DFT results

* (211)-oriented Al2GeTe surface (I-42d): r²SCAN surface energy σ 0.74 J/m^2
* (013)-oriented Ni3Si2 surface (P21/m), spin polarisation off: r²SCAN surface energy σ 1.81 J/m^2